Within DFT-PBE, Ni₃V₃As₂ (C2, #5) is found to have a V/N of 13.1 Å³/atom.
WTaSe₄ (P-6m2, #187) was studied in PBE+D3(BJ), where its V/N equals 20.6 Å³/atom.